DFT results

Calculations on an arsenic atom occupying a tellurium lattice site (site 6 of 9) in BiSbTe<sub>3</sub> (#156) (x_As = 11.1%) with rev-vdW-DF2 yield a calculated E<sub>gap</sub> (HOMO-LUMO) of 0.000 eV.

Calculations on a boron atom occupying a carbon lattice site (site 1 of 5) in SnSi<sub>4</sub>C<sub>5</sub> (#156) (x_B = 20%) with HSE yield a calculated E<sub>gap</sub> (HOMO-LUMO) of 0.000 eV.